Calculated properties

| crystal | case | method | remark | log10 of the reactive uptake coefficient at 300 °C, excluding site blocking by the layer |
|---|---|---|---|---|
| BH3(a) → BH2(a) + H(a) on the Rh(111) surface with a preadsorbed fluorine density of 11.9 atoms/nm² | 1.01 nm² surface supercell | harmonic transition-state theory on r²SCAN+rVV10//rev-vdW-DF2 | the same calculation in rev-vdW-DF2 missed its lab check on clean surfaces' barriers; any barrier to entering the layer is left out; the slab's lower magnetic state isn't used | 0.0 |
| reaction Ru(cymene)(chd)* → Ru(chd)* + cymene* on Ru(10-15) precovered with 5.9 CO per nm² | 1.69 nm² cell, chd: 1,3-cyclohexadiene, cymene: p-cymene | harmonic transition-state theory on RPBE//rev-vdW-DF2 | the barrier may be too high, as the path starts above the reactants' lowest state; any barrier to entering the layer is left out; only an estimate, as no saddle converged; may be too fast, as any rise to the separated fragments isn't counted | -31.8 |
| reaction Ir(cod)(Cp)* → Ir(Cp)* + cod* on Ir(211) precovered with 7.7 O per nm² | 1.82 nm² cell, cod: 1,5-cyclooctadiene | harmonic transition-state theory on RPBE//rev-vdW-DF2 | any barrier to entering the layer is left out; may be too fast, as any rise to the separated fragments isn't counted | -20.3 |
| HI* dissociation into H* and I* on CH2CHCHCH2-covered Mo(110) (CH2CHCHCH2 coverage 1.8 nm⁻²) | 1.12 nm² surface supercell | harmonic transition-state theory on r²SCAN+rVV10//rev-vdW-DF2 | the same calculation in rev-vdW-DF2 missed its lab check on clean surfaces' barriers; the layer has a lower arrangement that the search missed; any barrier to entering the layer is left out; the saddle is mainly another motion than the bond's breaking | 0.0 |